First-principles data

According to PBEsol, the neutral Sn self-interstitial in Sn4AsTe2S (space group P2/m) (32-atom cell) has a N(E) within ~0.4 eV of EF of 0.281 states/eV per atom.
According to PBEsol, a neutral La vacancy in La6Ga2NO (space group Fm-3m) (30-atom cell) has a N(E) within ~0.4 eV of EF of 0.659 states/eV per atom.
According to HSE06, Mg3Y3AuAgCu (space group P3) has a N(E) within ~0.4 eV of EF of 0.663 states/eV per atom.
At the r²SCAN level, Zr substituting for Ta in TaNbMo2C2 (space group P3m1) (1 in 4) shows a N(E) within ~0.4 eV of EF of 0.372 states/eV per atom.